First-principles data

Within DFT (r2SCAN), SrMg3GeN4 (P42/m) is found to have a mass density of 4.10 g/cm³, an energy relative to competing phases of 7 meV atom⁻¹ and an E_coh of 4.22 eV atom⁻¹.

AlSb7O19 (C2) was studied in DFT (r2SCAN), where its mass density equals 6.46 g/cm³, its energy relative to competing phases equals 18 meV atom⁻¹ and its E_coh equals 4.39 eV atom⁻¹.